{"compound": "HfVS2Se2", "system": "ultrathin sheet", "method": "HSE", "net moment [μB per atom]": 0.2}
{"compound": "Mn2PI", "space_group": "Cm", "system": "-2% uniaxial strain along [100]", "method": "HSE", "net moment [μB per atom]": 0.0}
{"compound": "spinel MgNi2O4", "system": "FM spin arrangement", "method": "HSE", "net moment [μB per atom]": 0.3}
{"compound": "ordered MnS0.5Se0.5", "space_group": "No. 156", "system": "at the lattice parameters of Zn2SSe", "method": "GGA-PBE", "net moment [μB per atom]": 2.3}
{"compound": "NaMn2InTe4", "space_group": "I-42m", "system": "+1.5% uniaxial strain along [110]", "method": "GGA-PBE", "net moment [μB per atom]": 0.0}
{"compound": "TaCrN2", "space_group": "P3m1", "method": "SCAN", "net moment [μB per atom]": 0.4}
{"compound": "Ge2VSbTe5", "space_group": "No. 156", "method": "rVV10", "net moment [μB per atom]": 0.2}
{"compound": "CdNiO2", "space_group": "No. 166", "system": "+1.2% isotropic strain within the (0001) plane", "method": "LDA (VWN)+U", "net moment [μB per atom]": 0.0}